rev-vdW-DF2 gives O adlayer on the mixed Co/Si-terminated CoSi2(110) surface (1.21 nm² cell) (remark: not checked against measurements; the surface itself rearranges; at best metastable in rev-vdW-DF2; the program warned about an electronic state; may be far too high, as forms that rebuild the surface were set aside) a mean formation energy per adsorbate (19.8 per nm², against O2(g)) of -3.21 eV. DD-r2SCAN predicts that a Zn atom occupying a Ga lattice site in alpha-GaN (net spin 1 μB at charge 0 and 0 μB at charge -1) (remark: from an extrapolated curve; such barriers missed their lab check, and real ones can be far lower) has a classical capture barrier from the configuration-coordinate curves (hole capture at charge -1) of 0.03 eV and a Marcus capture barrier (hole capture at charge -1) of 0.00 eV. ωB97M-V//ωB97X-D3(BJ) predicts that dissociative electron attachment to gas-phase AlH3(OH2) giving AlH2(OH2)⁻ (a weakly bound complex of fragments) + H (remark: not checked against measurements) has a thermochemical threshold energy at 0 K of 2.80 eV. HSE06 ΔSCF on r2SCAN+rVV10 geometries predicts that a C atom (in C2H5S; bonded to 2 H, C and S) of reacted EtSH (split into C2H5S (on Zn) and H (on O)) on InGaZnO4 (amorphous, bare surface) (coverage 0.86 per nm²) (remark: its lab check passed, but had no case like this; one small patch, and a learned potential made the glass; other products may be lower) has a core-level C 1s binding energy (from the vacuum level of the adsorbate-free surface, calibrated to one measured line) of 291.17 eV. rev-vdW-DF2//r2SCAN+rVV10 predicts that the ligand transfer F* + HCl → Cl* + HF, which hands Cl to a top Ga atom (originally bonded to 3 F and 2 O) on fluorinated β-Ga2O3 (010) surface with an F coverage of 11.6 nm⁻² (1.37 nm² cell) (remark: r2SCAN+rVV10 missed its lab check on barriers; a higher saddle may lie on the way; the saddle covers only a later part of the step; the saddle may be that of another motion; the surface is metastable, as it has a lower form) has an activation barrier (from the start of the path) of 0.10 eV, a transition-state energy (relative to the separated reactants) of -0.53 eV and an overall barrier (largest rise from any state to a later one, desorption included) of 0.92 eV. harmonic transition-state theory on optB88-vdW//rev-vdW-DF2 predicts that CHCHCHC(ads) → CHCHC(ads) + CH(ads) on Ru(10-11) (remark: the same calculation in rev-vdW-DF2 missed its lab check on barriers) has a log10 of the forward rate constant in s⁻¹ (200 °C) of 4.9, a log10 of the forward rate constant in s⁻¹ (300 °C) of 6.4, a log10 of the forward rate constant in s⁻¹ (400 °C) of 7.4 and a log10 of the backward rate constant in s⁻¹ (300 °C, per site at unit coverages) of 1.8. r2SCAN-D4/SMD//B3LYP-D4 gives Mo-O cleavage by aqueous HO2⁻ (O-O bond preserved) in a MoO2(OH)-OMoO2OH cluster representing MoO3 (3 further explicit waters, etchant at 1 mol/L, a path on which the metal first binds the new group) (remark: this method missed its lab check; the vibrations don't confirm a saddle; the metal has fewer neighbors than in many solids, so may react far more easily than its film; the metal may hold too few waters; ωB97M-V's barriers on metals are below measured ones; forms with a further bridge, which can be much lower, were left out) a Gibbs energy barrier at 25 °C (largest rise from the reactants or any minimum reached first) of 49.0 kJ/mol and a log10 of the Eyring rate per bond in s⁻¹ (25 °C, 1 mol/L of etchant) of 4.2. r2SCAN+rVV10 gives a full inhibitor layer of acetone (bound by acetone → C3H5O* + ½ H2) on W(110) (clean surface) (1.48 nm² cell, 4.7 molecules per nm²) a mean length of the C-W bonds to the surface of 2.38 Å, a mean length of the O-W bonds to the surface of 2.15 Å, a mean Bader charge of a molecule's largest adsorbed fragment of -1.12 e and a change in the cell's dipole moment from the uninhibited surface (positive if its positive end points outward) of 1.35 e Å. transition-state theory on RPBE//r2SCAN+rVV10 gives the etch step (*N)3Si(NH2) + HF(g) → (*N)2SiF(NH2) + *NH (HF breaking the Si-N back bond, with a neighbouring group of the surface as the proton's relay) on β-phase Si3N4 (10-10) surface functionalized with NH2 at 4.5 groups/nm² and NH at 4.5 groups/nm² (1.32 nm² cell) (remark: r2SCAN+rVV10 missed its lab check on barriers) a log10 of the rate of crossing the barrier in s⁻¹ (from the gas at 1 Torr, per free site, 250 °C) of -10.1, a log10 of the rate of crossing the barrier in s⁻¹ (from the gas at 1 Torr, per free site, 600 °C) of -4.9, a log10 of the rate constant of crossing the barrier in s⁻¹ (from the adsorbed state, 25 °C) of -18.1, a log10 of the rate constant of crossing the barrier in s⁻¹ (from the adsorbed state, 250 °C) of -4.8 and a log10 of the rate constant of crossing the barrier in s⁻¹ (from the adsorbed state, 600 °C) of 2.2. HISS predicts that missing O atom near the interface of amorphous Al2O3 with amorphous SiO2 (4.4 Å into the amorphous Al2O3 from interface 1, at a site bonded to 3 Al) (remark: one site in one model; not converged with the cell's size; a lower structure may be missing; the same calculation in HSE06 missed its lab check) has a transition level above valence band of amorphous Al2O3 (+2/0) of 4.37 eV. r2SCAN+rVV10 predicts that single Ir atom on suspended 1H-MoS2 monolayer with a 21.8° 5-7 tilt grain boundary having S-S bonds (where it lands) (remark: this method missed its lab check) has a distance from the sheet's mid-plane of 1.24 Å. r2SCAN+rVV10 gives wurtzite Ga0.75Sc0.25N with La on 2.08% of the cation sites (stress-free, one quasi-random Ga35Sc12LaN48 cell) a mean Born effective charge of N (perpendicular to c) of -2.81 e and a mean Born effective charge of N (along c) of -2.95 e. DFT-PBEsol predicts that Bi diffusion along the Σ9 (221)[1-10] STGB in fcc Cu (remark: the same calculation in r2SCAN missed its lab check) has an activation energy including any defect formation (along [1-10]) of 1.09 eV. DFT-HSE06 predicts that Sb on Zr's site in monoclinic ZrO2 in P21/c (charge 0, spin 1/2, about C1 symmetry, nucleus: O with 3 Zr at 2.15 to 2.23 Å and 1 Sb at 2.30 Å, 2.3 Å from the atom with the most spin) (remark: this charge is never the stable one) has a net p spin on the atom (in its PAW sphere) of 0.099 electrons. DFT-HSE06 gives a Si vacancy near the interface of SiO2 on 4H-SiC(11-20) (5.3 Å into the 4H-SiC from interface 2, at a site bonded to 4 C) (remark: one site in one model; a metastable level; the defect moves or rebonds away from this site; this method missed its lab check) a transition level above valence band of 4H-SiC (+1/-1) of 1.99 eV. rev-vdW-DF2 predicts that substitutional O at a lattice site 0.7 Å below the stepped Rh(211) surface (O relaxes off the site) (remark: metastable, as the impurity lies lower away from the site) has a height of O above the clean surface's top atoms of 0.17 Å, a displacement of O from the lattice site of 2.03 Å, a distance from O to the nearest Rh of 1.87 Å, a Bader charge of O of -0.69 e and a largest displacement of a host atom of 0.12 Å. transition-state theory on HSE06-D3(BJ)//r2SCAN+rVV10 gives the reaction O-H* + SiMe3(OMe) → O-SiMe3* + MeOH (SiMe3(OMe) = methoxytrimethylsilane) on a-HfO2 (6.7 OH/nm²) (1.19 nm² cell, gas at 10 Pa) (remark: r2SCAN+rVV10 missed its lab check on sticking probabilities; one patch of a glass that a learned potential made) a Arrhenius activation energy of the reaction from the adsorbed state (250 °C) of 1.11 eV, a log10 of the rate constant of the reaction from the adsorbed state in s⁻¹ (250 °C) of 1.0, a log10 of the reverse rate constant in s⁻¹ (250 °C) of 3.4 and a log10 of the reaction probability per collision (250 °C) of -5.5. r2SCAN+rVV10 gives ZrO2 in the tetragonal P42/nmc structure with Sc replacing 6.25% of the cations, charge-balanced by vacancies on 1.56% of the O sites (clamped to the polar phase's (001) plane at +1% biaxial strain, in its own lowest orientation, one quasi-random Zr30Sc2O63 cell) a volume per cation site of 34.29 Å³ and a mean in-plane stress (positive if tensile) of 5.4 GPa. RPBE on r2SCAN geometries gives Ni on Mo's site in MoN in Pnma (remark: not checked against measurements; the perfect host can distort, which makes this less sure) a solution energy (against bulk Ni and bulk Mo) of 1.71 eV. DFT (LDA) gives polar orthorhombic Hf0.5Zr0.5O2 whose cation sites are 6.25% Gd and 6.25% Sc, with 3.12% of the O sites vacant to compensate (stress-free, one quasi-random Hf14Zr14Gd2Sc2O62 cell, single domain, axis 1 the long one and 3 along the polarization as counted from fluorite) (remark: not checked against measurements; the polar phase is strongly distorted; functionals disagree widely) a piezoelectric constant d33 of 1.5 pm/V and a piezoelectric constant d33,f of a clamped film (along c) of 2.29 pm/V. scalar-relativistic MP2 predicts that an isolated pair of neutral Be and Sc atoms (lowest electronic state found, relative to the separate atoms) (remark: not checked against measurements) has an interaction energy (0.7 Å apart) of 96.38 eV, an interaction energy (0.8 Å apart) of 60.53 eV, an interaction energy (0.9 Å apart) of 37.84 eV, an interaction energy (1 Å apart) of 23.99 eV, an interaction energy (1.1 Å apart) of 15.74 eV and an interaction energy (1.2 Å apart) of 11.03 eV. HSE06 + Boltzmann transport with a constant mean free path predicts that LuTl3 in Pm-3m (r2SCAN structure) (remark: not checked against measurements) has a transverse orbital magnetoresistance Δρ/ρ (averaged over three axes, with field times mean free path at 100 T nm) of 3.1 %, a transverse orbital magnetoresistance Δρ/ρ (averaged over three axes, with field times mean free path at 1000 T nm) of 56 %, a longitudinal orbital magnetoresistance Δρ/ρ (averaged over three axes, with field times mean free path at 100 T nm) of 1.7 % and a longitudinal orbital magnetoresistance Δρ/ρ (averaged over three axes, with field times mean free path at 1000 T nm) of 30 %. ωB97X-D3(BJ) gives gaseous MoCp(CO)2(NO)⁺ (doublet, cation of: dicarbonyl(cyclopentadienyl)(nitrosyl)molybdenum) a largest C-Mo-N angle of 92 degrees and a Cp-Mo-N angle of 125 degrees. HSE06-D3(BJ)//r2SCAN+rVV10 gives the etch step (*Ge)3GeH + HBr(g) → (*Ge)2GeHBr + *GeH (HBr breaking the Ge-Ge back bond) on Ge(111), with one H on each top Ge atom (1.25 nm² cell) (remark: not checked against measurements) an adsorption energy before reaction (negative if bound) of -0.22 eV and a reaction energy (from the separated reactants to the product) of 0.17 eV. r2SCAN + transition-state theory with a kT/h prefactor predicts that an oxygen vacancy close to the interface between amorphous Al2O3 and (-201) β-Ga2O3 (1.1 Å into the amorphous Al2O3 from interface 1, total charge +1, reaction: H in the O vacancy → the vacancy + H on a nearby anion) (remark: one path at one site in one model; not checked against measurements) has a log10 of the zero-point-corrected forward rate per second (at 125 °C) of -14.0 and a log10 of the zero-point-corrected forward rate per second (at 400 °C) of -2.8. DFT-HSE06 gives the polar Pca2₁ phase of ZrO2 with 6.25 cat.% Al and 6.25 cat.% Ta (stress-free, one quasi-random Zr28Al2Ta2O64 cell) (remark: not checked against measurements) a theoretical band gap (counting any defect levels) of 5.36 eV. DFT-HSE06 predicts that interstitial H near the interface of amorphous Al2O3 on amorphous InGaZn4O7 (2.2 Å into the amorphous InGaZn4O7 from interface 1, bonded to 1 O at charge +1, bonded to 2 Ga at charge -1) (remark: one site in one model; one charge is only metastable; this method missed its lab check; includes rebonding) has a vertical level above valence band of amorphous InGaZn4O7 (charge 0 to +1) of 0.35 eV, a relaxation energy after the vertical transition (charge 0 to +1) of 5.20 eV and a mass-weighted displacement ΔQ between the charge states (+1/0) of 5.7 amu^½ Å. r2SCAN+rVV10 predicts that the band of the bend of NH bonded to Hf and N (mixed with the Hf-N stretch of NH bonded to Hf and N; the lower in wavenumber of 2 such; one mode per cell) at the reacting site after the step O-HfCl3* + N2H4 → O-HfCl2(NHNH2)* + HCl (earlier: HfCl4 binds at O-H and loses Cl as HCl) on OH-terminated α-cristobalite SiO2(101) with 4.9 single Si-OH groups per nm² (1.6 nm² cell) (remark: the product may have lower forms; less sure, as it couples to atoms that were held) has a share of the named motion in the band of 51 %. ωB97M-V//ωB97X-D3(BJ) predicts that gaseous SnMeCl (name: chloro(methyl)tin) has a Sn 5p share of the extra electron's orbital in the relaxed anion of 92 %, a Cl 3p share of the extra electron's orbital in the relaxed anion of 4 % and a root-mean-square radius of the extra electron's orbital in the relaxed anion of 2.1 Å. rev-vdW-DF2 predicts that a layer of adsorbed CH on Mo/Si-terminated tetragonal MoSi2(110) (1.25 nm² cell) has a work function (0.8 per nm²) of 4.39 eV, a mean Bader charge per adsorbate (0.8 per nm²) of -1.76 e, a work function (2.4 per nm²) of 4.33 eV, a mean Bader charge per adsorbate (2.4 per nm²) of -1.73 e, a work function (5.6 per nm²) of 4.39 eV and a mean Bader charge per adsorbate (5.6 per nm²) of -1.68 e. rev-vdW-DF2//r2SCAN+rVV10 gives the reaction Si2H5* + H* → SiH2* + SiH4(g) (elimination from an adsorbed fragment; the group's SiH3 leaves with the other site's H, and its Si atom bonds to that site) at the two atoms of one dimer (Si-Si2H5 and Si-H) on H/Si(001)-(2×1), H-covered everywhere but the reaction site (2.36 nm² cell) (remark: not checked against measurements) an activation barrier of 2.49 eV and a reverse barrier (from the adsorbed products) of 1.42 eV. ωB97M-V with measured sublimation enthalpies and rev-vdW-DF2's formation energy of the solid gives the reaction Co(iPr-dad)2(g) + SiHCl3(g) → CoSi(s) + 2 CH3CN(g) + C2H4(g) + 5 C2H2(g) + 2 H2(g) + 3 HCl(g) + 2 NH3(g) (iPr-dad: 1,4-diisopropyl-1,4-diazabutadiene) (remark: this method missed its lab check) a reaction enthalpy at 298 K of 14.59 eV.